Simulation summary

CoNb4P [P4/mcc], (1 0 0) face, a half layer of P termination above Nb / r2SCAN meta-GGA / work function 4.20 eV
Fe5Ga [Cmmm], (1 1 0) face, Fe termination above Fe, Fe, Fe and Fe / r2SCAN meta-GGA / work function 4.21 eV